{"formula": "Mg3Pt12Bi", "sg": "#123", "case": "neutral Pt vacancy defect (VPt) (site 1 of 5), supercell size: 32 atoms, reference: pure elements", "xc": "PET-OMAD-S (machine-learned potential)", "formation energy E_f [eV]": 1.80}
{"formula": "Sn2Pb2GeSTe4", "sg": "Imm2", "xc": "PBEsol", "directionally averaged hole effective mass (harmonic mean) [m₀]": 0.087, "median energy of optical excitations [eV]": 1.577, "mixing energy relative to Sn2Ge3STe4 and Sn2Pb3STe4 in the Cm structure [meV atom⁻¹]": -8.688}
{"formula": "NaTmS2", "sg": "R-3m", "xc": "HSE06", "net magnetic moment μ [μB per atom]": 0.50}
{"formula": "Fe3Ir13", "sg": "Amm2", "case": "neutral Ir vacancy (site 2 of 7), 32-atom cell, Ir-rich", "xc": "HSE06", "remark": "doubtful: it includes the strain energy of another functional's geometry", "formation energy E_f [eV]": 2.57}
{"formula": "Co2Ni3Pd3", "sg": "#10", "xc": "PBEsol", "mean bond length at the Ni site for 12-fold coordination [angstrom]": 2.588, "mean bond length at the Pd site for 12-fold coordination [angstrom]": 2.592}
{"formula": "Y6Si2SbTe3", "sg": "P-1", "case": "neutral Y vacancy (next to 3 Si and 3 Te), 36-atom cell, from the pure elements", "xc": "PBEsol", "formation energy E_f [eV]": 4.55}
{"formula": "La4YLuO9", "sg": "#8", "case": "neutral O interstitial (O_i), supercell size: 30 atoms, reference: pure elements", "xc": "HSE06", "formation energy E_f [eV]": 0.87}
{"formula": "Sr4Ga3Ge", "sg": "#25", "case": "neutral interstitial O atom (O_i), 32-atom supercell", "xc": "PBEsol", "density of states within about 0.4 eV of the Fermi energy [states/eV per atom]": 0.619}